Computed values

When an F atom (bonded to Al of the surface; accepting an H bond from O) of reacted F2 (split into 2 × F (on Al)) on am-Al2O3 with a surface OH concentration of 7.2 per nm² (coverage 0.90 per nm²) is calculated with r2SCAN ΔSCF on r2SCAN+rVV10 geometries (remark: its lab check passed, but had no case like this; one small patch, and a learned potential made the glass; the surface is metastable, as it has a lower form; other products may be lower), the fluorine 1s ionisation energy referred to the adsorbate-free surface's vacuum level after calibration against a single measured line is 691.23 eV.